DFT results

At the DFT-LDA level, SnSb2Te4 [R-3m, rhombohedral] (under biaxial strain of +2.4% in the (0001) plane, other dimensions fixed) shows a strain energy of 11.57 meV atom⁻¹ and a half-trace of the in-plane stress tensor (compression negative) of 2.340 GPa. According to PET-MAD-S 1.6 (machine-learned potential), PtMgSrGe2 [I-4m2, tetragonal] (under biaxial strain of +2.25% in the (001) plane, other dimensions fixed) has a strain energy of 9.589 meV atom⁻¹ and a half-trace of the in-plane stress tensor (compression negative) of 3.229 GPa. According to Stillinger-Weber (force field), ordered Cd0.4Hg0.4Zn0.2S [I-4m2, tetragonal] (-0.5% biaxial strain parallel to (001)) has a strain energy of 0.402 meV atom⁻¹ and a half-trace of the in-plane stress tensor (compression negative) of -0.540 GPa. At the HSE12s+SOC level, ordered In0.6Ga0.2Al0.2Sb [R3m, rhombohedral] (+1.5% [0001]/[1-100] shear strain) shows a strain energy of 0.559 meV atom⁻¹ and a σ_shear of 0.365 GPa. According to GGA-PBEsol, MgGeN2 [I-42d] (-3.6% biaxial strain in the (110) plane, other dimensions held) has a strain energy of 36.57 meV atom⁻¹ and a half-trace of the in-plane stress tensor (compression negative) of -14.60 GPa. At the PET-OMAD-S (machine-learned potential) level, InSc2YN [P4/mmm, tetragonal] (ε = +1.5% along [110], all other strain components zero) shows a strain energy of 2.800 meV atom⁻¹ and a longitudinal stress in uniaxial tension (+) or compression (−) of 3.169 GPa. At the MACE-MPA-0+D3(BJ) (machine-learned potential) level, cubic perovskite strontium metasilicate (+1.5% axial strain in the [110] direction) shows a strain energy of 2.653 meV atom⁻¹ and a longitudinal stress in uniaxial tension (+) or compression (−) of 5.639 GPa. At the PET-OMat-S+D3(BJ) (machine-learned potential) level, ZnSr2BaSi2O8 [P-3m1, trigonal] (-2.25% biaxial strain parallel to (11-20)) shows a strain energy of 9.653 meV atom⁻¹ and a half-trace of the in-plane stress tensor (compression negative) of -5.387 GPa. At the MACE-MPA-0+D3(BJ) (machine-learned potential) level, Hf2Sn3S10 [P-3m1] (+5.4% shear strain between [11-20] and [0001]) shows a strain energy of 2.359 meV atom⁻¹ and a σ_shear of 0.634 GPa. At the r²SCAN+SOC level, GaCu2BS4 [I-4, tetragonal] (ε = +4.5% along [100], all other strain components zero) shows a strain energy of 14.01 meV atom⁻¹ and a longitudinal stress in uniaxial tension (+) or compression (−) of 5.976 GPa. At the r²SCAN+rVV10 level, AlB3N4 [Pm, monoclinic] (-1.5% axial strain in the [001] direction) shows a strain energy of 2.133 meV atom⁻¹ and a longitudinal stress in uniaxial tension (+) or compression (−) of -5.297 GPa. According to GGA-PBEsol, ordered In0.5Al0.5N [I-42d, tetragonal] (-0.5% axial strain in the [001] direction) has a strain energy of 0.139 meV atom⁻¹ and a longitudinal stress in uniaxial tension (+) or compression (−) of -0.584 GPa. According to r²SCAN+D3(BJ)-ATM, Au4Ti [I4/m, tetragonal] (+1.6% biaxial strain parallel to (110)) has a strain energy of 4.965 meV atom⁻¹ and a half-trace of the in-plane stress tensor (compression negative) of 2.908 GPa. According to optPBE-vdW, HgAg2GeS3Te [Cm, monoclinic] (+3% biaxial strain parallel to (001)) has a strain energy of 4.746 meV atom⁻¹ and a half-trace of the in-plane stress tensor (compression negative) of 0.965 GPa. At the GGA-PBEsol level, Au2Pt [C2/m, monoclinic] (+2.4% axial strain in the [100] direction) (remark: doubtful) shows a strain energy of 1.976 meV atom⁻¹. At the MACE-MPA-0 (machine-learned potential) level, YK2O6I [Fm-3m, cubic] (+1% biaxial strain parallel to (001)) shows a strain energy of 2.246 meV atom⁻¹ and a half-trace of the in-plane stress tensor (compression negative) of 2.399 GPa. At the GGA-PBEsol level, hafnia [Pmn21, orthorhombic] (+2.25% [100]/[010] shear strain) shows a strain energy of 1.602 meV atom⁻¹ and a σ_shear of 2.061 GPa. According to GGA-PBEsol, 15R-zinc sulphide [R3m, rhombohedral] (-0.8% biaxial strain parallel to (0001)) has a strain energy of 1.229 meV atom⁻¹ and a half-trace of the in-plane stress tensor (compression negative) of -1.292 GPa. At the MACE-MPA-0 (machine-learned potential) level, Mo3Ta [Immm, orthorhombic] (+4.5% [010]/[001] shear strain) shows a strain energy of 17.14 meV atom⁻¹ and a σ_shear of 7.337 GPa. At the GGA-PBEsol level, ordered In0.8Ga0.2P0.2As0.8 [Imm2, orthorhombic] (-1.6% axial strain in the [010] direction) shows a strain energy of 1.695 meV atom⁻¹ and a longitudinal stress in uniaxial tension (+) or compression (−) of -1.295 GPa. At the GGA-PBEsol level, zirconium orthosilicate [I41/amd, tetragonal] (+3% biaxial strain parallel to (110)) shows a strain energy of 18.61 meV atom⁻¹ and a half-trace of the in-plane stress tensor (compression negative) of 8.932 GPa. According to BEEF-vdW, ordered Ga0.5Al0.5N [P3m1, trigonal] (-1.2% biaxial strain parallel to (10-10)) has a strain energy of 3.952 meV atom⁻¹ and a half-trace of the in-plane stress tensor (compression negative) of -4.735 GPa. At the MACE-MPA-0 (machine-learned potential) level, stannite-type SnHgCu2S4 (-1.5% biaxial strain parallel to (001)) shows a strain energy of 1.843 meV atom⁻¹ and a half-trace of the in-plane stress tensor (compression negative) of -0.909 GPa. At the PET-OMAD-S (machine-learned potential) level, ordered Sn0.875Si0.125 [R3m, rhombohedral] (under biaxial strain of +1.5% in the (11-20) plane, other dimensions fixed) shows a strain energy of 4.428 meV atom⁻¹ and a half-trace of the in-plane stress tensor (compression negative) of 1.409 GPa.